Within r2SCAN meta-GGA, the (10-10) facet of OsIr<sub>3</sub> (#194) is found to have a surface formation energy of 2.7 J m-2.

The (110) facet of beta-Au<sub>2</sub>CuAl was studied in DFT (PBEsol), where its surface formation energy equals 1.2 J m-2.

Within r2SCAN+rVV10, the (100) facet of Ba<sub>8</sub>Ga<sub>3</sub> (#12) is found to have a surface formation energy of 0.5 J m-2.

The (02-21) facet of NiPt<sub>3</sub>Al<sub>6</sub> (#164) (nonmagnetic calculation) was studied in r2SCAN meta-GGA, where its surface formation energy equals 1.4 J m-2.

The (10-10) facet of ReAu<sub>5</sub>Bi<sub>3</sub>Sb<sub>9</sub> (#147) was studied in r2SCAN meta-GGA, where its surface formation energy equals 0.6 J m-2.

The (10-12) facet of LaCu<sub>2</sub>Si (#194) was studied in r2SCAN meta-GGA, where its surface formation energy equals 1.2 J m-2.

Within r2SCAN meta-GGA, the (101) surface of Cu2ZnHfTe4 (I-4) is found to have a surface formation energy of 0.2 J m-2.

Within r2SCAN meta-GGA, the (101) surface of Ca6NiCu5As6 (Amm2) (no spin) is found to have a surface formation energy of 0.8 J m-2.

Within r2SCAN meta-GGA, the (100) facet of rock-salt lanthanum monoxide is found to have a surface formation energy of 0.8 J m-2.

Within r2SCAN meta-GGA, the (20-21) facet of Hf<sub>3</sub>SiC<sub>2</sub> (#194) is found to have a surface formation energy of 2.2 J m-2.

The (0001) facet of 2H-moly disulfide was studied in r2SCAN+rVV10, where its surface formation energy equals 0.2 J m-2.

The (001) surface of Be13Al2Si13P28 (P1) was studied in r2SCAN meta-GGA (remark: may be polar), where its surface formation energy equals 1.2 J m-2.

Within r2SCAN meta-GGA, the (010) facet of Ni<sub>6</sub>TiO<sub>8</sub> (#63) is found to have a surface formation energy of 1.6 J m-2.

Within r2SCAN meta-GGA, the (100) facet of NiGa<sub>2</sub> (#139) (nonmagnetic calculation) is found to have a surface formation energy of 1.4 J m-2.

The (131) facet of titanium disilicide (#65) was studied in r2SCAN meta-GGA, where its surface formation energy equals 1.4 J m-2.

The (010) facet of CaMgAl<sub>2</sub>Si<sub>2</sub>N<sub>6</sub> (#7) was studied in r2SCAN meta-GGA, where its surface formation energy equals 3.2 J m-2.

Within r2SCAN meta-GGA, the (221) facet of Ni<sub>2</sub>ZnGe<sub>3</sub> (#224) (nonmagnetic calculation) is found to have a surface formation energy of 1.1 J m-2.

Within r2SCAN meta-GGA, the (001) surface of Sc5GaN5 (P4/mmm) is found to have a surface formation energy of 0.3 J m-2.

Within r2SCAN meta-GGA, the (101) facet of BaCdO<sub>2</sub> (#62) is found to have a surface formation energy of 0.8 J m-2.

Within r2SCAN+rVV10, the (110) facet of magnesium aluminium oxide spinel is found to have a surface formation energy of 2.3 J m-2. As measured, MgAl2O4 (spinel, Fd-3m) has a mean surface energy of 1.8 J/m² (surface enthalpy, average over faces, derived indirectly, oxide melt solution calorimetry).

The (100) facet of Sb<sub>2</sub>TeSe<sub>3</sub> (#11) was studied in r2SCAN+rVV10, where its surface formation energy equals 0.2 J m-2.

Within r2SCAN+rVV10, the (211) facet of Sc<sub>3</sub>Ta<sub>3</sub>Os<sub>8</sub>Sn<sub>2</sub> (#221) is found to have a surface formation energy of 3.1 J m-2.

The (10-1) facet of Hf<sub>4</sub>Ir<sub>2</sub>Pd<sub>2</sub>Sn<sub>2</sub>SbAs (#6) was studied in r2SCAN meta-GGA, where its surface formation energy equals 1.2 J m-2.

The (10-11) surface of Ti13Ir8Sn3O3 (R-3m) was studied in r2SCAN meta-GGA, where its surface formation energy equals 1.9 J m-2.